Crystal	Case	Functional	Remark	¹⁷O quadrupole coupling constant (C_Q) [MHz]
amorphous InGaZnO4 (cooled at 3 K/ps)	O atom (bonded to 1 In, 1 Ga and 1 Zn; 3.13 Å from the defect) at an O vacancy (charge +2; the missing O was bonded to 1 In and 2 Ga; nearest metals Ga at 2.2 Å, In at 2.5 Å, Ga at 2.7 Å, Ga at 3.2 Å and In at 3.7 Å)	HSE06 on r²SCAN geometries	such values missed their lab check; a learned potential made the glass; includes a lasting rearrangement of the glass	6.38